Calculated properties

octafluorocyclobutane adsorbed on fluorinated bixbyite In2O3(111), with 3.4 bridging F per nm², non-dissociative adsorption, θ = 0.56 nm⁻² by RPBE-D3//r²SCAN+rVV10 (remark: not checked against measurements) => adsorption energy (negative if bound) -0.21 eV
O vacancy with added NH near the interface of SiO2 on Si(001) (model 2), z = 1.4 Å into amorphous SiO2, with z = 0 at interface 1 by DFT-HSE06 (remark: one site in one model; not checked against measurements) => binding energy (positive if bound) relative to a free NH radical (charge 0 before and after) 5.65 eV, binding energy (positive if bound) relative to a free NH radical (Fermi level at the VBM of Si) 5.65 eV, binding energy (positive if bound) relative to a free NH radical (Fermi level at mid-gap of Si) 5.65 eV, binding energy (positive if bound) relative to a free NH radical (Fermi level at the CBM of Si) 5.65 eV
the second transition state in the aqueous cleavage of the Ge-O bond of Ge(OH)3-OGe(OH)3 (a cluster model of GeO2) by HF2⁻, 6 further explicit waters, etchant at 1 mol/L, associative path; at this point: H transfer by B3LYP-D4/C-PCM => Ge-O distance (bond to the leaving group) 1.967 Å, magnitude of the imaginary frequency 626 cm-1
amorphous Ga-Zn oxide (Ga:Zn = 1:2), Ga atom (neighbours O at 1.83, 1.83, 1.87 and 1.89 Å; nearest metal Ga at 2.93 Å; 4.3 Å from the defect) at an O vacancy with one H 2.9 Å away (charge 0; as H on metal; the missing O was bonded to 1 Ga and 3 Zn; the metals nearest to the vacant site are Zn at 1.7 Å, Zn at 1.9 Å, Ga at 3.4 Å, Zn at 3.4 Å and Ga at 3.6 Å) by LAK on r²SCAN geometries (remark: not checked against measurements; a learned potential made the glass; the isotropic part lacks core polarization; this form is never the stable one in HSE06) => isotropic ⁶⁹Ga hyperfine coupling 20.7 MHz, principal ⁶⁹Ga hyperfine value (smallest in size) 20.0 MHz, principal ⁶⁹Ga hyperfine value (middle in size) 20.3 MHz, principal ⁶⁹Ga hyperfine value (largest in size) 21.7 MHz
the gas-phase dissociative electron attachment e⁻ + MnCp(CO)2(PF3) → MnCp(CO)(PF3)⁻ + CO by ωB97M-V//ωB97X-D3(BJ) (remark: not checked against measurements; the double hybrid and the other functionals disagree) => thermochemical threshold energy at 0 K 0.44 eV
AlNb3 (Pm-3n, No. 223), free-standing wire, 0.86 nm across and running along [110],, wire stoichiometry Al6Nb18, 24 atoms in the 1D unit cell by PBEsol on rescaled r²SCAN geometries (remark: this method missed its lab check on elements' work functions) => work function 3.52 eV
gas-phase ligand exchange AlF3 + Si(CH3)3(N(CH3)2) → Al(N(CH3)2)F2 + SiF(CH3)3 by CCSD(T)//ωB97X-D3(BJ) (remark: not checked against measurements) => reaction enthalpy at 298 K -13.4 kJ/mol
breakup of surface-bound SiClN(CH3)2 into an adsorbed SiN(CH3)2 fragment and one chlorine adatom on the scandium/silicon-terminated (010) face of ScSi (c the shortest axis, b the longest) by optB88-vdW//rev-vdW-DF2 (remark: the same calculation in rev-vdW-DF2 missed its lab check; the saddle is mainly another motion than the bond's breaking) => activation barrier from the adsorbed reactant 0.02 eV
zincite (ZnO), silicon atom occupying a zinc lattice site paired with a silver atom occupying a zinc lattice site, charge +1, atom: O with 1 Si at 1.66 Å and 3 Zn at 2.13 to 2.17 Å, 1.7 Å from the defect by DFT-r2SCAN => Bader charge of O (ground state) -1.49 e, change in the Bader charge of O (from the perfect crystal) -0.22 e
α-cristobalite SiO2(101) with 4.9 Q³ silanols/nm², O atom (in C5H5O3Ru; bonded to 2 O) of the adsorbed product of the step O-Ru(C5H5)* + O3 → O-Ru(C5H5O3)* (earlier: RuCp2 binds at O-H and loses Cp as CpH), surface concentration Γ = 0.61 nm⁻² by r²SCAN on r²SCAN+rVV10 geometries (remark: the product may have lower forms) => Bader charge of O (ground state) -0.05 e
β-Si3N4(0001) with 6.0 NH2 and 6.0 NH per nm², reaction Al-N-H* + BCl3 → Al-N-BCl2* + HCl (next cycle's ligand exchange; following N-H* + AlMe3 → N-AlMe2* + CH4 and then N-AlMe2* + NH3 → N-AlMe(NH2)* + CH4 and then N-AlMe(NH2)* + NH3 → N-Al(NH2)2* + CH4; the grafted Al is bonded to one N and two NH2 of the surface), 1.50 nm² cell by rev-vdW-DF2//r²SCAN+rVV10 (remark: not checked against measurements) => adsorption energy before reaction (negative if bound) -2.01 eV, reaction energy (from the separated reactants to the separated products) -0.80 eV, reaction energy (from the separated reactants to the separated products, at the best site found) -0.90 eV, reaction energy (from the separated reactants to the adsorbed products, before desorption) -1.32 eV, desorption energy of the gaseous product 0.51 eV
a-Ga-Zn-O (cation ratio Ga:Zn = 2:1), O atom (bonded to 2 Ga and 1 Zn; 2.95 Å from the defect) at interstitial H (charge -1; as a hydroxyl; nearest metals Ga at 2.4 Å, Zn at 2.5 Å, Zn at 2.7 Å, Ga at 3.2 Å and Ga at 3.2 Å) by DFT-r2SCAN (remark: not checked against measurements; a learned potential made the glass; metals trap two of the electrons; without the cell's charged background, about 0.2 eV higher per unit of positive charge; with the core hole its sign may differ) => initial-state O 1s binding-energy shift (relative to its element's mean in the defect-free film) 0.13 eV, initial-state O 1s binding-energy shift (relative to the same atom without the defect) -0.29 eV
Rh(MeCp)(chd) adsorbed on Rh(211) precovered with 1.7 (MeCp) per nm², 1.78 nm² cell, chd: 1,3-cyclohexadiene by r²SCAN+rVV10//rev-vdW-DF2 (remark: the same calculation in rev-vdW-DF2 missed its lab check on clean surfaces; an adsorbed state may be short-lived; the layer has a lower arrangement that the search missed; the slab's lower magnetic state isn't used) => adsorption energy (negative if bound) -3.05 eV
surface step TaCl5* + Al* → TaCl4* + AlCl* on the Al-terminated Al3Ta(110) surface carrying 17.2 preadsorbed Al per nm², 1.4 nm² surface supercell by optB88-vdW//rev-vdW-DF2 (remark: the same calculation in rev-vdW-DF2 missed its lab check on clean surfaces' barriers) => energy of the transition state less that on the clean surface, both relative to the gas 0.69 eV
beta-Ga2O3, manganese atom occupying a gallium lattice site, octahedral Ga site, charge state +1, 3 unpaired electrons by PBEsol (partly with r²SCAN force constants) + T-matrix (remark: not checked against measurements; the defect's scattering is probably a little low; a charged defect's resonance can depend on the cell's size; leaves out scattering by the defect's spin or reorientation) => lowest resonant phonon-scattering frequency (sharp or broad, from the scattering phase shifts) 7.3 THz
gas-phase ligand exchange between SnH2Cl2 and SiH4 to form SnH3Cl and SiH3Cl by transition-state theory with Eckart tunneling on ωB97M-V//ωB97X-D3(BJ) (remark: not checked against measurements) => log10 of the rate constant in cm³ molecule⁻¹ s⁻¹ (100 °C, high-pressure limit) -32.3, log10 of the rate constant in cm³ molecule⁻¹ s⁻¹ (200 °C, high-pressure limit) -28.2, log10 of the rate constant in cm³ molecule⁻¹ s⁻¹ (300 °C, high-pressure limit) -25.5, log10 of the rate constant in cm³ molecule⁻¹ s⁻¹ (400 °C, high-pressure limit) -23.6
AlSb (F-43m), interstitial O, neutral by PBEsol (partly with r²SCAN force constants) + T-matrix and Boltzmann transport (remark: the same calculation in r2SCAN missed its lab check; from a small supercell, whose images affect the defect strongly; rough, as an atom is too loosely held to be harmonic) => threshold defect concentration (lowering the lattice thermal conductivity at 300 K by 10%) 8.2e+18 cm⁻³, threshold defect concentration (lowering the lattice thermal conductivity at 300 K by 50%) 1.3e+20 cm⁻³
the aqueous cleavage of the Ge-Si bond of Ge(SiH3)3-SiH3 (a cluster model of SiGe) by HF with H3O⁺, 3 further explicit waters, etchant at 1 mol/L, its parts already together, direct path with no adduct by ωB97M-V/SMD//B3LYP-D4 (remark: this method missed its lab check; the change with temperature is unreliable; a lower path may exist; ωB97M-V's barriers for Ge and SiGe are far above those from measured etch rates) => Gibbs energy barrier at 80 °C (largest rise from the reactants or any minimum reached first) 207.7 kJ/mol, log10 of the Eyring rate per bond in s⁻¹ (80 °C, 1 mol/L of preassociated etchant) -17.9
B3 AlAs, aluminum vacancy paired with a silicon atom occupying an aluminum lattice site, lowest-energy configuration for each charge state by DFT-HSE06 (remark: not checked against measurements) => lowest principal value of the elastic dipole (positive if it expands the crystal) (charge -2, Fermi level at the valence band top) -8.2 eV, middle principal value of the elastic dipole (positive if it expands the crystal) (charge -2, Fermi level at the valence band top) -7.7 eV, highest principal value of the elastic dipole (positive if it expands the crystal) (charge -2, Fermi level at the valence band top) -6.9 eV
reaction MoO2(acac)2* + O* → MoO2(acac)* + CH3C(O)2CHC(CH3)O* on Mo(321), acac: acetylacetonate by RPBE//rev-vdW-DF2 (remark: this method puts whole depositions too far uphill) => reaction energy (each species adsorbed separately) -0.43 eV
monoclinic ZrO2(-111) bearing 4.5 bridging OH per nm² (hydroxylated), reaction O-H* + Zr(MeCp)2Me(OMe) → O-Zr(MeCp)2Me* + MeOH (first ligand exchange), 1.33 nm² surface cell by r²SCAN+rVV10 (remark: not checked against measurements) => reaction energy (from the separated reactants to the separated products) -0.93 eV, reaction energy (from the separated reactants to the adsorbed products, before desorption) -1.32 eV, desorption energy of the gaseous product 0.39 eV
interstitial O in amorphous InGaZnO4 (cooled at 270 K/ps), at a site where it rests at charge 0 as a peroxide ion, with O bonded to Ga at 1.98 Å, Ga at 2.12 Å, and O bonded to In at 2.09 Å, In at 2.22 Å, Fermi level at the conduction band minimum, against ½O2 by DD-PBE0 (remark: a learned potential made the glass; not checked against measurements, and a related check on crystals missed; one site in one model; includes a lasting rearrangement of the glass) => formation energy (charge -2) -2.58 eV
a 3-atom Cu cluster on bare monoclinic WO3(001), unreacted with the surface by DFT-PBEsol (remark: the same calculation in r2SCAN+rVV10 missed its lab check) => energy of the heaped or upright form less the flat-lying form 0.57 eV
single Cr atom adsorbed on clean orthorhombic NiSi(010) (Pnma axes, b shortest) by transition-state theory on RPBE with r²SCAN+rVV10's prefactor (remark: the same calculation in r2SCAN+rVV10 missed its lab check on barriers; the adatom is metastable, as it's lower once it enters or rearranges the surface; the thin slab distorts; the surface is metastable, as it has a lower form) => rate per path of hopping in the second easiest direction (25 °C) 1e-11 s⁻¹, rate per path of hopping in the second easiest direction (100 °C) 6.4e-07 s⁻¹, rate per path of hopping in the second easiest direction (250 °C) 0.19 s⁻¹, rate per path of hopping in the second easiest direction (400 °C) 210 s⁻¹